Computed values

r2SCAN meta-GGA run on Ru5GaGe4 [P4/mmm] finished: Ge 4s orbital occupancy per atom = 1.3, occupied Ge 4s band centre relative to EF = -9.85 eV, Ge 4p orbital occupancy per atom = 2.5, occupied Ge 4p band centre relative to EF = -4.82 eV
r2SCAN meta-GGA run on Y7Al [Fm-3m] finished: small-sphere absorption in water over the 400–700 nm range = 25 μm²/μm³, small-sphere absorption in water over the 700–1350 nm range = 5.0 μm²/μm³
r2SCAN meta-GGA run on Ir3Zn [C2/m] finished: ΔEf = -0.09 eV atom⁻¹
r2SCAN meta-GGA run on RbGaH2AsO4F3 [C2/c] finished: K0 = 30 GPa
r2SCAN meta-GGA run on Ti5C4O [Immm] finished: 450 nm reflectance = 43 %, 550 nm reflectance = 36 %, 633 nm reflectance = 33 %, 650 nm reflectance = 33 %
r2SCAN+rVV10 run on CaSb2F12 [P-1] finished: elastic constant C44 = 12.6 GPa, elastic constant C55 = 16.6 GPa, elastic constant C66 = 7.2 GPa, elastic constant C14 = 4.1 GPa, elastic constant C15 = 0.1 GPa, elastic constant C16 = -0.7 GPa
r2SCAN shifted to the HSE06 gap run on BaMg2MnH8 [P-3m1] finished: ordinary refractive index at 589 nm = 2.03, refractive index at 589 nm for light polarized along c = 2.02
r2SCAN+rVV10 run on CsCd5Cl11 [C2/m] finished: average net Bader charge per Cs atom = 0.88 e, average net Bader charge per Cd atom = 1.20 e, average net Bader charge per Cl atom = -0.63 e
r2SCAN+rVV10 run on C10H16Li4N2O10 [P-1] finished: elastic constant C45 = -2.1 GPa, elastic constant C46 = 6.6 GPa, elastic constant C56 = -1.6 GPa
r2SCAN meta-GGA run on RbCrP2O5S2 [C2] finished: average net Bader charge per Rb atom = 0.89 e, average net Bader charge per Cr atom = 1.77 e, average net Bader charge per P atom = 3.42 e, average net Bader charge per O atom = -1.51 e, average net Bader charge per S atom = -0.97 e
r2SCAN meta-GGA run on Ta2Ni3Se8 [Pbam] finished: B/G = 1.29, speed of longitudinal sound waves = 3.08 km/s, transverse speed of sound = 1.90 km/s, mean sound speed = 2.09 km/s, characteristic Debye temperature Θ = 224 K, κph,min = 0.49 W/m-K
r2SCAN+rVV10 run on CaCm2Te4 [P2/m] finished: Cm spin moment magnitude (with SOC) = 6.67 μB
r2SCAN+rVV10 shifted to the HSE06 gap run on C5H6N3NaO7 [P21/m] finished: index of refraction at 30° to the a-axis for a wavelength of 589 nm = 1.47, principal refractive index at 589 nm (axis inclined 16° to c) = 2.02, refractive index n along [010] at λ = 589 nm = 2.06
r2SCAN meta-GGA run on NbV5Ir2 [P-4m2] finished: density of states at the Fermi level = 0.50 per eV per atom
r2SCAN+rVV10 run on Cs2Pa2USe6 [C2/m] finished: local magnetic moment on Pa = 1.23 μB, local magnetic moment on U = 2.63 μB
HSE06 hybrid DFT run on Ba5Ga2Se8 [Cmce] finished: computed bandgap = 2.86 eV